La$_{3}$Te$_{2}$S (P$\bar{3}$m1), at a pressure of 6 GPa
functional: HISS
average volume per atom: 28.5 Å3/atom

Ca$_{2}$AgCd (Fm$\bar{3}$m), cell parameters taken from Ca$_{2}$AgIn
functional: OFR2
density of states within about 0.2 eV of the Fermi energy: 0.787 states/eV per atom
average Fermi velocity: 6.063 10⁵ m/s

BaPdCuGa (R3m), biaxially strained by -3% in the (0001) plane
functional: rev-vdW-DF2
density of states within about 0.2 eV of the Fermi energy: 0.607 states/eV per atom
average Fermi velocity: 5.226 10⁵ m/s
mean in-plane stress σ$_{∥}$ (positive = tensile): -4.115 GPa

Y$_{2}$CN$_{2}$O$_{2}$ (P6$_{3}$/mmc)
functional: r2SCAN
calculated E$_{g}$^dir: 4.368 eV

CuNb$_{2}$Sb$_{3}$ (P$\bar{4}$m2)
functional: PBEsol
density of states within about 0.2 eV of the Fermi energy: 0.582 states/eV per atom
modulus of rigidity (Hill average): 82.44 GPa
E$_{VRH}$: 205.5 GPa
elastic modulus C$_{11}$: 207.4 GPa
elastic modulus C$_{12}$: 106.8 GPa
elastic modulus C$_{13}$: 85.13 GPa

MgHf$_{2}$Ir$_{3}$ (P4/mmm)
functional: PBEsol
lowest zone-center optical phonon frequency (negative if imaginary): 67.92 cm-1

Ag2CaSnCl6 (R3)
functional: HSE06
formation energy from the elements: -1.31 eV per atom

In3Ga5P2As6 (R3m), -0.8% biaxial strain in the (0001) plane
functional: PBEsol
average volume per atom: 23.7 Å3/atom